Task: estimate the r2SCAN+D3(BJ) result for vanadium on the hafnium site (site 2 of 3) in ZrHf₃S₅Se₃ (P3m1, No. 156) (1 out of 9).
Answer: unit-cell parameter a 3.657 angstrom, length of lattice vector c 23.86 angstrom, average distance from the impurity site to the 6 nearest atoms 2.451 angstrom and atomic volume change ΔΩ/Ω_0 -1.849 %

Q: What does DFT-HSE06 give for the (100) face of manganese aluminum silicide Mn₂AlSi (I4/mmm, No. 139) (3.7 Å thin film) (remark: doubtful)?
A: The N(E) within ~0.2 eV of E_F is 0.324 states/eV per atom and the spin polarization near the Fermi level is 30.20 %.

Task: estimate the MACE-MPA-0 (machine-learned potential) result for NbAu₄ intermetallic (I4/m, No. 87).
Answer: cell volume per atom 17.8 Å³/atom

Task: estimate the HSE03 result for the (110) face of MnCo₅ intermetallic (P4/mmm, No. 123) (3.4 Å thin film) (remark: doubtful).
Answer: work function Φ 3.96 eV

Task: estimate the HSEsol result for the (100) surface of Cs2CuAuCl2Br4 (I4/mmm) (7.5 Å film).
Answer: calculated band gap E_g 1.95 eV

Q: What does DFT-PBEsol give for Ni₂Cu₅ intermetallic (Immm, No. 71)?
A: The unit-cell parameter a is 2.496 angstrom, the b lattice parameter is 3.528 angstrom, the length of lattice vector c is 17.46 angstrom, the D_calc is 9.399 g/cm³, the average nearest-neighbor distance ⟨d_NN⟩ is 2.477 angstrom and the Ni–neighbour distance averaged over the 12 closest atoms is 2.491 angstrom.

Task: estimate the PET-OMAD-S (machine-learned potential) result for La₂AsTe (Pmmn, No. 59).
Answer: formation energy per atom -1.45 eV/atom

Task: estimate the DFT (LDA) result for the (010) face of Pt₄Pd₃ intermetallic (Immm, No. 71) (3.9 Å thin film) (remark: doubtful: it includes the strain energy of another functional's geometry).
Answer: γ_surf 2.50 J m⁻²

Q: What does DFT-r2SCAN give for the (101) face of Ti₂Cr intermetallic (I4/mmm, No. 139) (5.8 Å thin film)?
A: The calculated band gap E_g is 0.00 eV.

Task: estimate the DFT (LDA) result for the neutral Oᵢ defect in yttrium scandium aluminum nitride YSc₃Al₄N₈ (Cm, No. 8) (48-atom cell, chemical potentials of the pure elements) (remark: doubtful: it includes the strain energy of another functional's geometry).
Answer: defect formation enthalpy ΔH_f -1.52 eV

Task: estimate the DFT (LDA) result for the Cr_{Si} defect in wurtzite-stannite Cu₂MgSiS₄ (1 out of 4).
Answer: total spin moment per cell 2 μ_B and largest on-site spin moment 1.998 μ_B

Q: What does evGW0@PBEsol give for an atomically thin sheet of cadmium bromide (P6₃mc, No. 186) (2-layer stack)?
A: The calculated band gap E_g is 5.36 eV.
Measurements on bulk CdBr2 (R-3m) find a band gap of 4.47 eV.